Calculated properties

According to r2SCAN+rVV10, the etch step (*N)2(*NH)SiCl + HF(g) + H2O(g) → (*N)2SiClF + *NH2 + H2O(g) (HF breaking the Si-N back bond (to *NH), with H2O as the proton's relay) on β-Si3N4(0001) with 6.0 Cl and 6.0 NH per nm² (1.50 nm² cell) has a ZPE correction to the activation energy from the adsorbed state of 0.01 eV, a transition-state ZPVE relative to that of the separated reactants of 0.16 eV and a zero-point contribution to the pre-reaction co-adsorption energy of the two molecules of 0.15 eV. At the DFT-PBEsol level, an yttrium substitutional in bcc Nb (remark: this method missed its lab check) shows a defect relaxation volume of 8.4 Å^3. According to LAK on r2SCAN geometries, a Zn atom (bonded to 4 O at 1.91 to 2.06 Å) (the 2nd highest in coupling of 3 such) in gallium zinc oxide (amorphous, 1 Ga per 2 Zn) (no defects, quench #4) (remark: such values missed their lab check; a learned potential made the glass) has a C_Q(⁶⁷Zn) of -13.9 MHz. At the TASK level, a missing Si atom near the SiO2/4H-SiC(1-100) interface (in 4H-SiC, 1.9 Å from interface 1, site coordinated by 4 C) (remark: one site in one model; the defect moves or rebonds away from this site; its rebonding leaves an atom further out short of a bond; a broken-symmetry spin state; the same calculation in HSE06 missed its lab check) shows a disproportionation energy U_eff for 2 D^q → D^(q+1) + D^(q−1), q = +1 of 0.70 eV and a disproportionation energy U_eff for 2 D^q → D^(q+1) + D^(q−1), q = 0 of 0.03 eV. According to RPBE//r2SCAN+rVV10, a neutral N atom on C's site in H-covered 3C-SiC(001)(2×1) (periodic surface cell, 1.52 nm²) (remark: r2SCAN+rVV10 missed its lab check) has a ΔE_seg from layer 8 to layer 2 (negative values favour segregation) of 0.34 eV, a segregation energy from the eighth atomic layer to the fourth atomic layer (between the dimer rows) (negative if favourable) of 0.21 eV, a segregation energy from the eighth atomic layer to the fourth atomic layer (under a dimer row) (negative if favourable) of 0.20 eV and a segregation energy from the eighth atomic layer to the sixth atomic layer (negative if favourable) of 0.14 eV. According to DFT (r2SCAN), Mo3Al (space group Pm-3n) has a bulk elastic modulus of 235 GPa. According to scalar-relativistic Hartree-Fock, the isolated neutral Ta–Hg diatomic system (lowest-energy state found, with respect to the isolated atoms) (remark: not checked against measurements) has an energy relative to the separated atoms at R = 1 Å of 322.7 eV and an energy relative to the separated atoms at R = 1.1 Å of 204.0 eV. According to RPBE on rescaled r2SCAN geometries, the Ar–vacancy complex in Ta (space group Im-3m) (Ar in 9-fold Ta coordination) (remark: not checked against measurements) has a binding energy of interstitial argon to the vacancy excluding ZPE (positive for attraction) of 4.52 eV and a vacancy trap binding energy for the argon interstitial (attraction positive, r2SCAN ZPVE included) of 4.55 eV. According to HSE06 on r2SCAN geometries, GaAlAs2 (space group P-4m2) in which C replaces 3.12% of the As atoms (6.8×10²⁰ cm⁻³) (chemically ordered alloy, periodic neutral impurities, r2SCAN lattice of the undoped host, spin-orbit coupling neglected) (remark: not checked against measurements) has an E_V − E_F (undoped host with the same number of holes in jellium) of 0.200 eV. According to HSE06 on r2SCAN+rVV10 geometries, a bilayer of H-WSeTe (Se-W-Te from the bottom) on H-WSeTe (Te-W-Se from the bottom) in AbA BaB stacking (stacking sequence read from the bottom up, capital letters denote anions) (remark: not checked against measurements) has a calculated band gap of 1.4 eV. According to r2SCAN+rVV10, perovskite KNbO3 ((110) film at 0% biaxial strain, space group R3m) (remark: not checked against measurements; one mode may be slightly unstable) has a calculated band gap of 2.6 eV. At the binary-encounter-Bethe (BEB) theory on G0W0 levels//ωB97X-D3(BJ) level, gaseous CoI(CO) (name: carbonyliodocobalt) (remark: not checked against measurements) shows a total electron-impact ionization cross section at 70 eV of 12.1 Å², a total electron-impact ionization cross section at 100 eV of 11.8 Å², a total electron-impact ionization cross section at 200 eV of 9.80 Å², a total electron-impact ionization cross section at 500 eV of 6.12 Å² and a total electron-impact ionization cross section at 1000 eV of 3.83 Å².